First-principles data

the gas-phase dissociation In(OiPr)3 → In(OiPr)2 + OiPr was studied in ωB97M-V//ωB97X-D3(BJ) (remark: not checked against measurements), where its bond dissociation energy at 0 K equals 3.12 eV.

the gas-phase bond fission of SnFI yielding SnF + I was studied in ωB97M-V//ωB97X-D3(BJ) (remark: not checked against measurements), where its bond dissociation energy at 0 K equals 2.68 eV.

the gas-phase bond fission of MoClBr3 yielding MoClBr2 + Br was studied in CCSD(T)//ωB97X-D3(BJ) (remark: not checked against measurements; some of this molecule's thresholds have a large triples correction), where its bond dissociation energy at 0 K equals 2.79 eV.

the gas-phase bond fission of CH2FCF3 yielding CF3CH2 + F (parent molecule: 1,1,1,2-tetrafluoroethane) was studied in ωB97M-V//ωB97X-D3(BJ) (remark: not checked against measurements), where its bond dissociation energy at 0 K equals 4.72 eV.

Within B2GP-PLYP-D3(BJ)//ωB97X-D3(BJ), the gas-phase dissociation TaH → Ta + H (remark: not checked against measurements; a ground state's spin is unsure; an atom's spin-orbit lowering may be too small) is found to have a bond dissociation energy at 0 K of 2.27 eV.

the removal of NH2 from gaseous MoF2(NH2) to leave MoF2 was studied in B2GP-PLYP-D3(BJ)//ωB97X-D3(BJ) (remark: not checked against measurements), where its bond dissociation energy at 0 K equals 3.78 eV.

Within ωB97M-V//ωB97X-D3(BJ), the gas-phase dissociation SiH3(OEt) → SiH3 + OEt (remark: not checked against measurements; a structure keeps a stray imaginary mode) is found to have a bond dissociation energy at 0 K of 4.67 eV.

Within CCSD(T)//ωB97X-D3(BJ), the gas-phase dissociation TiCl3(NH2) → TiCl3 + NH2 (remark: not checked against measurements; some of this molecule's thresholds have a large triples correction) is found to have a bond dissociation energy at 0 K of 3.55 eV.

Within B2GP-PLYP-D3(BJ)//ωB97X-D3(BJ), the gas-phase dissociation NiCl2(OMe2) → NiCl2 + Me2O (remark: not checked against measurements) is found to have a bond dissociation energy at 0 K of 1.00 eV.

the gas-phase bond fission of RhHF2 yielding RhHF + F was studied in ωB97M-V//ωB97X-D3(BJ) (remark: not checked against measurements), where its bond dissociation energy at 0 K equals 3.83 eV.

Within PBE0-D3(BJ)//ωB97X-D3(BJ), the gas-phase dissociation mmp → Me2CO + CH2OMe (parent molecule: 1-methoxy-2-methyl-2-propoxyl radical) (remark: not checked against measurements) is found to have a bond dissociation energy at 0 K of 0.05 eV.

the gas-phase dissociation SiCl(OEt) → Si(OEt) + Cl was studied in ωB97M-V//ωB97X-D3(BJ) (remark: not checked against measurements), where its bond dissociation energy at 0 K equals 4.76 eV.

the gas-phase dissociation SiH3(NEt2) → SiH2(NEt2) + H was studied in PBE0-D3(BJ)//ωB97X-D3(BJ) (remark: not checked against measurements), where its bond dissociation energy at 0 K equals 3.55 eV.

the gas-phase dissociation SiMe2Br → SiMe2 + Br was studied in ωB97M-V//ωB97X-D3(BJ) (remark: not checked against measurements), where its bond dissociation energy at 0 K equals 2.93 eV.

the gas-phase bond fission of RhH(PF3) yielding Rh(PF3) + H was studied in CCSD(T)//ωB97X-D3(BJ) (remark: not checked against measurements), where its bond dissociation energy at 0 K equals 2.89 eV.

the gas-phase dissociation PbMe2 → PbMe + CH3 was studied in ωB97M-V//ωB97X-D3(BJ) (remark: not checked against measurements), where its bond dissociation energy at 0 K equals 1.88 eV.